At the TASK level, an O vacancy with added H and OH near the interface of SiO2 on Si(001) (model 3) (0.4 Å into the amorphous SiO2 from interface 1) (remark: one site in one model; one charge is only metastable; a lower structure may be missing; its depth differs with its charge; the same calculation in HSE06 missed its lab check) shows a +2/0 trap level above the silicon valence band edge of -0.98 eV.
According to HISS, B on Si's site near the interface of Si4O5N2 on Si(001) (1.1 Å into the Si from interface 1) (remark: one site in one model; a metastable level in HSE06; the same calculation in HSE06 missed its lab check) has a +1/0 trap level above the silicon valence band edge of 0.96 eV and a 0/-1 trap level above the silicon valence band edge of 0.79 eV.
According to HISS, interstitial Si near the interface of HfO2/SiO2 on Si(001) (2.5 Å into the amorphous HfO2 from interface 2, the first interface of SiO2 with HfO2, bonded to 1 Hf + 3 O at charge +2, bonded to 1 Hf + 3 O at charge 0) (remark: one site in one model; one charge is only metastable; includes a wider rearrangement of the stack; not converged with the cell's size; the same calculation in HSE06 missed its lab check) has a +2/0 trap level above the silicon valence band edge of 1.53 eV.